Simulation summary

Q: What does PBE give for Hf3ZrO8 [Pmm2] (-1.2% (100) biaxial strain)?
A: The longest distance from Zr to its first shell of neighbours is 2.091 Å and the strain normal to the (100) plane is 0.952 %.

Q: What does mBJ give for Ruddlesden-Popper Sr2SnO4 [I4/mmm] (-0.8% (110) biaxial strain)?
A: The mean electron mass is 0.45 electron masses.